Compound  Symmetry  Case  Functional  Remark  Result
MoTa  R-3m  +1.5% biaxial strain in the (0001) plane  r²SCAN  doubtful  energy relative to the unstrained cell 6.595 meV/atom
SnAuAg2  Pmm2  -  PBEsol  doubtful: it includes the strain energy of another functional's geometry  formation energy -0.06 eV per atom
Pt3SSe3Te2  P3m1  +1% biaxial strain in the (0001) plane  PBE+D3(BJ)  -  strain normal to the (0001) plane -1.371 %
GaInYN3  C2/m  at 6 GPa  PBEsol  -  theoretical band gap 0.81 eV
MgZnO2  P3m1  P3m1 order with 12% unlike pairs  LDA  -  formation energy -2.18 eV per atom
MgGe3O7  C2  -  vdW-DF-cx  -  electron effective mass 0.30 electron masses
Al2AsSb  R3m  -  PBE+D3(BJ)  -  electron effective mass 0.11 electron masses
GaMo2C MAX phase  P6_3/mmc  -0.75% biaxial strain in the (0001) plane  PET-OMat-S (machine-learned potential)  -  energy relative to the unstrained cell 1.099 meV/atom; mean in-plane stress, positive in tension -1.752 GPa
GaAl6P7  Cm  -  WC  doubtful  electron effective mass 0.32 electron masses
GeSi5C2  Pmm2  +1% biaxial strain in the (001) plane  GFN1-xTB (tight binding)  -  volume 16.3 Å³ per atom
Mn2Li4K2O5  P2_1/c  -  PBE+U  -  volume 14.6 Å³ per atom
Y2CoGa8  P4/mmm  +1.6% biaxial strain in the (110) plane  LDA  -  density of states within about 0.4 eV of the Fermi level 0.340 states/eV per atom; energy relative to the unstrained cell 5.113 meV/atom; mean in-plane stress, positive in tension 3.026 GPa